First-principles data

At the r2SCAN+DMFT at 600 K, paramagnetic level, GeVO<sub>4</sub> [P-42<sub>1</sub>m] shows a largest instantaneous local moment along one axis by DMFT of 1.52 μB and a paramagnet's largest lasting local moment along one axis by DMFT of 1.00 μB.